According to r²SCAN, In3LaY2Ga3 (space group No. 38) has a density of states N(E) averaged over approximately E_F ± 0.4 eV of 0.535 states/eV per atom and a formation energy referenced to the P-62m phases of InYGa and InLaGa of 5.402 meV/atom.